Q: What does a learned potential, on slabs that it relaxed and DFT didn't give for MgSi$_{30}$As$_{34}$ (No. 12)?
A: The average surface energy of the equilibrium crystal shape from slabs relaxed with a machine-learned potential rather than DFT is 0.41 J m-2, the Wulff area fraction of the main facet family from slabs relaxed with a machine-learning potential but not with DFT is 34 %, the flatness of the equilibrium crystal shape from slabs relaxed with a machine-learning potential rather than DFT is 1.82, the Wulff shape elongation (MLIP-relaxed slabs, no DFT relaxation) is 2.55 and the Wulff shape sphericity (MLIP-relaxed slabs, no DFT relaxation) is 0.69.

Q: What does a learned potential, on slabs that it relaxed and DFT didn't give for Y$_6$Fe$_{13}$Sn (No. 140)?
A: The average surface energy of the equilibrium crystal shape from slabs relaxed with a machine-learned potential rather than DFT is 1.62 J m-2, the Wulff area fraction of the main facet family from slabs relaxed with a machine-learning potential but not with DFT is 30 %, the flatness of the equilibrium crystal shape from slabs relaxed with a machine-learning potential rather than DFT is 1.4, the Wulff shape elongation (MLIP-relaxed slabs, no DFT relaxation) is 1 and the Wulff shape sphericity (MLIP-relaxed slabs, no DFT relaxation) is 0.94.

Q: What does a learned potential, on slabs that it relaxed and DFT didn't give for CaFe$_4$Ga$_2$ (No. 136)?
A: The average surface energy of the equilibrium crystal shape from slabs relaxed with a machine-learned potential rather than DFT is 1.51 J m-2, the Wulff area fraction of the main facet family from slabs relaxed with a machine-learning potential but not with DFT is 43 %, the flatness of the equilibrium crystal shape from slabs relaxed with a machine-learning potential rather than DFT is 1, the Wulff shape elongation (MLIP-relaxed slabs, no DFT relaxation) is 1.16 and the Wulff shape sphericity (MLIP-relaxed slabs, no DFT relaxation) is 0.96.

Task: estimate the a learned potential, on slabs that it relaxed and DFT didn't result for Ba$_5$Mo$_3$S$_{11}$ (No. 39).
Answer: average surface energy of the equilibrium crystal shape from slabs relaxed with a machine-learned potential rather than DFT 0.36 J m-2, Wulff area fraction of the main facet family from slabs relaxed with a machine-learning potential but not with DFT 75 %, flatness of the equilibrium crystal shape from slabs relaxed with a machine-learning potential rather than DFT 5.78, Wulff shape elongation (MLIP-relaxed slabs, no DFT relaxation) 1.03 and Wulff shape sphericity (MLIP-relaxed slabs, no DFT relaxation) 0.57

Task: estimate the a learned potential, on slabs that it relaxed and DFT didn't result for spinel nickel orthogermanate.
Answer: average surface energy of the equilibrium crystal shape from slabs relaxed with a machine-learned potential rather than DFT 1.97 J m-2, Wulff area fraction of the main facet family from slabs relaxed with a machine-learning potential but not with DFT 39 %, flatness of the equilibrium crystal shape from slabs relaxed with a machine-learning potential rather than DFT 1, Wulff shape elongation (MLIP-relaxed slabs, no DFT relaxation) 1 and Wulff shape sphericity (MLIP-relaxed slabs, no DFT relaxation) 0.96

Q: What does a learned potential, on slabs that it relaxed and DFT didn't give for CsPtCuC$_4$ (No. 67)?
A: The average surface energy of the equilibrium crystal shape from slabs relaxed with a machine-learned potential rather than DFT is 0.55 J m-2, the Wulff area fraction of the main facet family from slabs relaxed with a machine-learning potential but not with DFT is 77 %, the flatness of the equilibrium crystal shape from slabs relaxed with a machine-learning potential rather than DFT is 6.99, the Wulff shape elongation (MLIP-relaxed slabs, no DFT relaxation) is 1.02 and the Wulff shape sphericity (MLIP-relaxed slabs, no DFT relaxation) is 0.54.

Task: estimate the a learned potential, on slabs that it relaxed and DFT didn't result for WB$_6$O$_{12}$ (No. 148).
Answer: average surface energy of the equilibrium crystal shape from slabs relaxed with a machine-learned potential rather than DFT 0.55 J m-2, Wulff area fraction of the main facet family from slabs relaxed with a machine-learning potential but not with DFT 59 %, flatness of the equilibrium crystal shape from slabs relaxed with a machine-learning potential rather than DFT 1.24, Wulff shape elongation (MLIP-relaxed slabs, no DFT relaxation) 1 and Wulff shape sphericity (MLIP-relaxed slabs, no DFT relaxation) 0.90

Task: estimate the a learned potential, on slabs that it relaxed and DFT didn't result for zinc metasilicate (ZnSiO$_3$) (No. 127).
Answer: average surface energy of the equilibrium crystal shape from slabs relaxed with a machine-learned potential rather than DFT 0.53 J m-2, Wulff area fraction of the main facet family from slabs relaxed with a machine-learning potential but not with DFT 61 %, flatness of the equilibrium crystal shape from slabs relaxed with a machine-learning potential rather than DFT 1, Wulff shape elongation (MLIP-relaxed slabs, no DFT relaxation) 3.55 and Wulff shape sphericity (MLIP-relaxed slabs, no DFT relaxation) 0.78

Task: estimate the a learned potential, on slabs that it relaxed and DFT didn't result for Na$_3$LiSi$_3$B$_9$ (No. 166).
Answer: average surface energy of the equilibrium crystal shape from slabs relaxed with a machine-learned potential rather than DFT 0.76 J m-2, Wulff area fraction of the main facet family from slabs relaxed with a machine-learning potential but not with DFT 70 %, flatness of the equilibrium crystal shape from slabs relaxed with a machine-learning potential rather than DFT 4.36, Wulff shape elongation (MLIP-relaxed slabs, no DFT relaxation) 1 and Wulff shape sphericity (MLIP-relaxed slabs, no DFT relaxation) 0.64

Q: What does a learned potential, on slabs that it relaxed and DFT didn't give for Li$_2$Ni$_5$O$_6$ (No. 164)?
A: The average surface energy of the equilibrium crystal shape from slabs relaxed with a machine-learned potential rather than DFT is 0.57 J m-2, the Wulff area fraction of the main facet family from slabs relaxed with a machine-learning potential but not with DFT is 70 %, the flatness of the equilibrium crystal shape from slabs relaxed with a machine-learning potential rather than DFT is 5.58, the Wulff shape elongation (MLIP-relaxed slabs, no DFT relaxation) is 1 and the Wulff shape sphericity (MLIP-relaxed slabs, no DFT relaxation) is 0.56.

Q: What does a learned potential, on slabs that it relaxed and DFT didn't give for Ti$_{12}$SiN$_{16}$ (No. 217) (face: (1 0 0))?
A: The average surface energy of the equilibrium crystal shape from slabs relaxed with a machine-learned potential rather than DFT is 1.70 J m-2, the Wulff area fraction of the main facet family from slabs relaxed with a machine-learning potential but not with DFT is 64 %, the flatness of the equilibrium crystal shape from slabs relaxed with a machine-learning potential rather than DFT is 1, the Wulff shape elongation (MLIP-relaxed slabs, no DFT relaxation) is 1, the Wulff shape sphericity (MLIP-relaxed slabs, no DFT relaxation) is 0.85 and the Wulff area fraction of {100} from slabs relaxed with a machine-learned potential and not with DFT is 64 %.

Task: estimate the a learned potential, on slabs that it relaxed and DFT didn't result for NaB$_4$P$_5$ (No. 115).
Answer: average surface energy of the equilibrium crystal shape from slabs relaxed with a machine-learned potential rather than DFT 0.89 J m-2, Wulff area fraction of the main facet family from slabs relaxed with a machine-learning potential but not with DFT 64 %, flatness of the equilibrium crystal shape from slabs relaxed with a machine-learning potential rather than DFT 3.5, Wulff shape elongation (MLIP-relaxed slabs, no DFT relaxation) 1 and Wulff shape sphericity (MLIP-relaxed slabs, no DFT relaxation) 0.71

Q: What does a learned potential, on slabs that it relaxed and DFT didn't give for MgCu4Sn (F-43m) (face: (1 0 0))?
A: The average surface energy of the equilibrium crystal shape from slabs relaxed with a machine-learned potential rather than DFT is 1.49 J m-2, the Wulff area fraction of the main facet family from slabs relaxed with a machine-learning potential but not with DFT is 30 %, the flatness of the equilibrium crystal shape from slabs relaxed with a machine-learning potential rather than DFT is 1, the Wulff shape elongation (MLIP-relaxed slabs, no DFT relaxation) is 1, the Wulff shape sphericity (MLIP-relaxed slabs, no DFT relaxation) is 0.98 and the Wulff area fraction of {100} from slabs relaxed with a machine-learned potential and not with DFT is 14 %.

Task: estimate the a learned potential, on slabs that it relaxed and DFT didn't result for Nb$_2$Mo$_4$GaSb (No. 47).
Answer: average surface energy of the equilibrium crystal shape from slabs relaxed with a machine-learned potential rather than DFT 2.75 J m-2, Wulff area fraction of the main facet family from slabs relaxed with a machine-learning potential but not with DFT 17 %, flatness of the equilibrium crystal shape from slabs relaxed with a machine-learning potential rather than DFT 1.05, Wulff shape elongation (MLIP-relaxed slabs, no DFT relaxation) 1.01 and Wulff shape sphericity (MLIP-relaxed slabs, no DFT relaxation) 0.98

Task: estimate the a learned potential, on slabs that it relaxed and DFT didn't result for CaMo2As2 (P-6m2).
Answer: average surface energy of the equilibrium crystal shape from slabs relaxed with a machine-learned potential rather than DFT 1.00 J m-2, Wulff area fraction of the main facet family from slabs relaxed with a machine-learning potential but not with DFT 61 %, flatness of the equilibrium crystal shape from slabs relaxed with a machine-learning potential rather than DFT 1, Wulff shape elongation (MLIP-relaxed slabs, no DFT relaxation) 1.47 and Wulff shape sphericity (MLIP-relaxed slabs, no DFT relaxation) 0.92

Q: What does a learned potential, on slabs that it relaxed and DFT didn't give for Gd$_4$NiSi$_3$O$_{13}$ (No. 173)?
A: The average surface energy of the equilibrium crystal shape from slabs relaxed with a machine-learned potential rather than DFT is 1.65 J m-2, the Wulff area fraction of the main facet family from slabs relaxed with a machine-learning potential but not with DFT is 39 %, the flatness of the equilibrium crystal shape from slabs relaxed with a machine-learning potential rather than DFT is 1.33, the Wulff shape elongation (MLIP-relaxed slabs, no DFT relaxation) is 1 and the Wulff shape sphericity (MLIP-relaxed slabs, no DFT relaxation) is 0.96.

Task: estimate the a learned potential, on slabs that it relaxed and DFT didn't result for CaCuF$_4$ (No. 140).
Answer: average surface energy of the equilibrium crystal shape from slabs relaxed with a machine-learned potential rather than DFT 0.71 J m-2, Wulff area fraction of the main facet family from slabs relaxed with a machine-learning potential but not with DFT 50 %, flatness of the equilibrium crystal shape from slabs relaxed with a machine-learning potential rather than DFT 1, Wulff shape elongation (MLIP-relaxed slabs, no DFT relaxation) 1.09 and Wulff shape sphericity (MLIP-relaxed slabs, no DFT relaxation) 0.94

Q: What does a learned potential, on slabs that it relaxed and DFT didn't give for CsAgHfTeSe$_2$ (No. 63)?
A: The average surface energy of the equilibrium crystal shape from slabs relaxed with a machine-learned potential rather than DFT is 0.39 J m-2, the Wulff area fraction of the main facet family from slabs relaxed with a machine-learning potential but not with DFT is 30 %, the flatness of the equilibrium crystal shape from slabs relaxed with a machine-learning potential rather than DFT is 1.01, the Wulff shape elongation (MLIP-relaxed slabs, no DFT relaxation) is 1.24 and the Wulff shape sphericity (MLIP-relaxed slabs, no DFT relaxation) is 0.94.

Q: What does a learned potential, on slabs that it relaxed and DFT didn't give for Mn$_5$Si$_3$C (No. 193)?
A: The average surface energy of the equilibrium crystal shape from slabs relaxed with a machine-learned potential rather than DFT is 2.05 J m-2, the Wulff area fraction of the main facet family from slabs relaxed with a machine-learning potential but not with DFT is 55 %, the flatness of the equilibrium crystal shape from slabs relaxed with a machine-learning potential rather than DFT is 1.08, the Wulff shape elongation (MLIP-relaxed slabs, no DFT relaxation) is 1 and the Wulff shape sphericity (MLIP-relaxed slabs, no DFT relaxation) is 0.97.

Task: estimate the a learned potential, on slabs that it relaxed and DFT didn't result for eulytite (bismuth orthosilicate).
Answer: average surface energy of the equilibrium crystal shape from slabs relaxed with a machine-learned potential rather than DFT 0.99 J m-2, Wulff area fraction of the main facet family from slabs relaxed with a machine-learning potential but not with DFT 73 %, flatness of the equilibrium crystal shape from slabs relaxed with a machine-learning potential rather than DFT 1, Wulff shape elongation (MLIP-relaxed slabs, no DFT relaxation) 1 and Wulff shape sphericity (MLIP-relaxed slabs, no DFT relaxation) 0.94

Q: What does a learned potential, on slabs that it relaxed and DFT didn't give for NaCo8Al6Sb2 (P4/mmm)?
A: The average surface energy of the equilibrium crystal shape from slabs relaxed with a machine-learned potential rather than DFT is 0.98 J m-2, the Wulff area fraction of the main facet family from slabs relaxed with a machine-learning potential but not with DFT is 66 %, the flatness of the equilibrium crystal shape from slabs relaxed with a machine-learning potential rather than DFT is 3.86, the Wulff shape elongation (MLIP-relaxed slabs, no DFT relaxation) is 1 and the Wulff shape sphericity (MLIP-relaxed slabs, no DFT relaxation) is 0.69.

Q: What does a learned potential, on slabs that it relaxed and DFT didn't give for Zr$_2$Ge$_2$SbTe (No. 129)?
A: The average surface energy of the equilibrium crystal shape from slabs relaxed with a machine-learned potential rather than DFT is 0.76 J m-2, the Wulff area fraction of the main facet family from slabs relaxed with a machine-learning potential but not with DFT is 63 %, the flatness of the equilibrium crystal shape from slabs relaxed with a machine-learning potential rather than DFT is 3.48, the Wulff shape elongation (MLIP-relaxed slabs, no DFT relaxation) is 1 and the Wulff shape sphericity (MLIP-relaxed slabs, no DFT relaxation) is 0.72.

Q: What does a learned potential, on slabs that it relaxed and DFT didn't give for CsTi$_9$AlSn$_2$Bi$_4$ (No. 187)?
A: The average surface energy of the equilibrium crystal shape from slabs relaxed with a machine-learned potential rather than DFT is 0.57 J m-2, the Wulff area fraction of the main facet family from slabs relaxed with a machine-learning potential but not with DFT is 68 %, the flatness of the equilibrium crystal shape from slabs relaxed with a machine-learning potential rather than DFT is 4.25, the Wulff shape elongation (MLIP-relaxed slabs, no DFT relaxation) is 1 and the Wulff shape sphericity (MLIP-relaxed slabs, no DFT relaxation) is 0.67.

Task: estimate the a learned potential, on slabs that it relaxed and DFT didn't result for GaGe$_3$ (No. 122) (face: (0 0 1)).
Answer: average surface energy of the equilibrium crystal shape from slabs relaxed with a machine-learned potential rather than DFT 0.68 J m-2, Wulff area fraction of the main facet family from slabs relaxed with a machine-learning potential but not with DFT 86 %, flatness of the equilibrium crystal shape from slabs relaxed with a machine-learning potential rather than DFT 1.01, Wulff shape elongation (MLIP-relaxed slabs, no DFT relaxation) 1, Wulff shape sphericity (MLIP-relaxed slabs, no DFT relaxation) 0.89 and Wulff area fraction of {001} from slabs relaxed with a machine-learned potential and not with DFT 5 %